DFT (r2SCAN) run on Al8P6Te3 (#156) finished: formation energy = -0.6 eV per atom
DFT (r2SCAN) run on NiCu3 (Pm-3m), (111) surface, no spin finished: work function = 4.9 eV
DFT (r2SCAN) run on ZrTaCN (#123) finished: shear modulus = 191 GPa, Young's modulus = 472 GPa
r2SCAN with independent particles and HSE06's gap, at 589 nm run on LiSrCaMg2ScN4 (#11), gap: HSE06, wavelength: 589, thickness: 500 finished: refractive index at 589 nm, if that lies below the direct gap = 2.33, birefringence at 589 nm, if that lies below the direct gap = 0.104